First-principles data

compound; space group; functional; remark; result
Rh3Ni5; I-4m2; HSE12s; doubtful: the cell isn't fully relaxed; magnetic moment 1.0 μB per atom
C6Cl2Sb2S4; P21/c; r2SCAN+D3(BJ); -; density of states within about 0.4 eV of the Fermi energy 0.069 states/eV per atom
cubic NaPbCoH6; F-43m; PBEsol+DMFT; -; "maximum PM-phase persistent d-shell moment 0.038 μ_B; maximum instantaneous local moment of a d shell 1.220 μ_B"
rhombohedral FrRb2Ag3Sb2; R-3m; PET-MAD-S 1.6 (machine-learned potential); -; "elastic constant C44 12.16 GPa; Poisson's ratio (Voigt–Reuss–Hill average) 0.303; polycrystalline P-wave velocity 2.342 km/s; shear sound speed (polycrystalline) 1.245 km/s; elastic Debye temperature θD 125.9 K"